DFT results

| Compound | Symmetry | Case | Functional | Remark | ⁵⁵Mn NQCC (eQV_zz/h) [MHz] | η |
|---|---|---|---|---|---|---|
| wurtzite gallium mononitride | P6₃mc | nearest-neighbor Mn(Ga)–Sc(Ga) pair, charge 0, spin 2, about Cs symmetry, nucleus: Mn with 4 N at 1.92 to 2.04 Å, part of the defect and with the most spin | DFT-HSE06 | not checked against measurements | 60.5 | 0.82 |